When the point defect Ce(Ca) in monoclinic CaAl2O4 in P21/m (1 of 4 replaced) is calculated with PBEsol, the unit-cell parameter a is 5.575 Å, the unit-cell edge length b is 3.771 Å, the cell length c is 7.184 Å, the average bond length at the dopant site (7 nearest neighbors) is 2.478 Å and the per-atom volume change ΔV/V0 is 2.504 %.